Simulation summary

With r2SCAN with semicore states, we obtain for a Zn atom (bonded to 4 O at 1.93 to 2.07 Å) in Ga-Zn-O in the amorphous phase (Ga:Zn at. ratio 1:2) (sample 6, generated by quenching, no defect introduced) (remark: such values missed their lab check; a learned potential made the glass) a ⁶⁷Zn C_Q of 21.3 MHz. Calculations on the reaction Si-H + HBr → Si-Br + H2 of one molecule with one Si-H bond in hydrogenated amorphous silicon-carbon alloy (a-SiC:H) with 42 at.% H (model composition Si40C44H60) (scissile bond 1.5 Å, one site picked for a low-lying TS, Si reaction center bound to 1 H and 3 C, departing H bound to 1 Si) with r2SCAN+rVV10 (remark: barely checked against measurements; the glass is a bond-switching model; probably about 0.2 eV too low, to judge by coupled cluster on molecules) yield an energy of the transition state with respect to the separated reactants (free molecule and glass) of 0.43 eV. Calculations on the aqueous oxidation of the Si-Si bond of SiH2(NH2)-SiH3 (a cluster model of silicon-rich nitride) by H2O2 (3 more waters included explicitly, 1 mol dm⁻³ etchant, oxidation proceeds stepwise) with PBE0-D3(BJ)/SMD//B3LYP-D4 (remark: this method missed its lab check; the change with temperature is unreliable; probably overstates the barrier, as another protonated group would leave first) yield a common logarithm of the transition-state theory (TST) rate per bond per second in 1 molar etchant at 80 °C of 2.7. Calculations on anatase-phase TiO2(001) slab, bare at the start, after O → 2 Br replacement at 7.0 O sites per nm² (1.28 nm² surface cell) with r2SCAN+rVV10 (remark: a rebuilt layer, which a real surface needn't reach; the starting surface has a lower form) yield a valence band edge of the top half of the slab, referenced to the vacuum level of -6.87 eV and a CBM of the slab's upper half vs. vacuum of -5.39 eV. With r²SCAN, we obtain for a platinum substitutional on titanium (Pt_Ti) in TiSi2 (space group #63) (remark: not checked against measurements) a dissolution energy of Pt with elemental bulk Pt and Ti as reference states of 2.74 eV. Calculations on a surface N atom (bonded to 3 Al, and to W of the adsorbate; 0.1 Å above the adsorbate-free surface's top heavy atom; one of 2 alike) beside reacted W(NtBu)2(NMe2)2 (split into C10H24N3W (on Al and N) and C2H6N (on Al)) on clean AlN(10-10) (θ = 0.59 nm⁻²) with r2SCAN ΔSCF on r2SCAN+rVV10 geometries (remark: its lab check passed, but had no case like this; other products may be lower) yield a N 1s core ionization energy (relative to the vacuum level of the surface with no adsorbate, calibrated using one experimental peak) of 401.30 eV, a N 1s BE shift from the substrate signal of 0.19 eV, an initial-state component of the N 1s binding energy shift with respect to the substrate line of 0.49 eV and a N 1s core-level shift from the substrate line (final-state part only) of -0.30 eV. With RPBE//r2SCAN+rVV10, we obtain for the etch step (*O)2SiF2 + F(g) → (*O)SiF3 + *O• (F• breaking the Si-O back bond, from the Si side) on a-SiO2 with 4.1 F/nm² (Si site with initial d(Si–F) = 1.56, 1.58 Å and d(Si–O) = 1.60, 1.61 Å, 1.45 nm² supercell) (remark: not checked against measurements; one patch of a glass that a learned potential made; one site of one small amorphous model; the surface is metastable, as it has a lower form) an energy of adsorption before the reaction step (negative if bound) of -0.18 eV, an energy of reaction, separated reactants to product of -0.48 eV and a lowest reaction energy found among the sites, separated reactants to product of -1.18 eV. Calculations on a single H2 molecule on an intact free-standing monolayer of trigonal-prismatic (1H) MoS2 with RPBE-D3(0) on r2SCAN+rVV10 geometries (remark: r2SCAN+rVV10 missed its lab check on the few such cases measured; the gas bonds to the opening on its way, and may stay there; the molecule splits and forms again on the way; partly strain, at r2SCAN+rVV10's lattice constant) yield a permeation TS energy (gas-phase reference) of 4.34 eV. Calculations on gaseous SiO2 (name: silicon dioxide) with binary-encounter-Bethe (BEB) theory on G0W0 levels//ωB97X-D3(BJ) (remark: not checked against measurements) yield an electron-impact ionisation rate coefficient for Maxwellian electrons at kT = 2 eV of 4.8e-17 m³/s, an electron-impact ionisation rate coefficient for Maxwellian electrons at kT = 3 eV of 6e-16 m³/s, an electron-impact ionisation rate coefficient for Maxwellian electrons at kT = 5 eV of 5.3e-15 m³/s and an electron-impact ionisation rate coefficient for Maxwellian electrons at kT = 10 eV of 3.3e-14 m³/s. Calculations on a tungsten–aluminum defect pair (W_In–Al_In) in bixbyite In2O3 (charge +3, C1 symmetry, atom: the defect's Al, with 5 O as neighbours) with r²SCAN yield a largest principal self-force constant with all other atoms frozen of 19.9 eV/Å², a middle eigenvalue of the on-site force-constant matrix with all other atoms held fixed of 14.2 eV/Å² and an on-site force constant along the softest direction (all other atoms fixed) of 10.9 eV/Å². Calculations on C on S's site next to C on S's site in 2H-WS2 (space group P63/mmc) (2H polytype, at the measured lattice, charge -1, D3h symmetry, local vibrational mode: the 3rd highest of 5, shared by the defect's C and C) with r²SCAN yield a harmonic wavenumber ν̃ of 686 cm-1 and an ω_harm (both defect ¹²C → ¹³C) of 660 cm-1. With harmonic transition-state theory on r2SCAN+rVV10//rev-vdW-DF2, we obtain for MoF6(a) → MoF5(a) + F(a) on Si-terminated Mo3Si(110) predosed to a coverage of 5.2 I atoms/nm² (surface cell area 1.35 nm²) (remark: the same calculation in rev-vdW-DF2 missed its lab check on clean surfaces' barriers; any barrier to entering the layer is left out; may be too fast, as any rise to the separated fragments isn't counted) a log10 of the reactive uptake coefficient at 300 °C, excluding site blocking by the layer of 0.0.